With r2SCAN, we obtain for K2Cd3Tl (space group R-3m, no. 166) a ρ_calc of 5.66 g/cc, an E_compound − E_competing phases of 37 meV atom⁻¹, an atomization energy per atom of 1.26 eV per atom and a N(E_F) of 0.44 per eV per atom.

Calculations on Li2PtH2 (space group I4/mmm, no. 139) with PBEsol yield an electrical resistivity at 300 K of 6.0 μΩ-cm.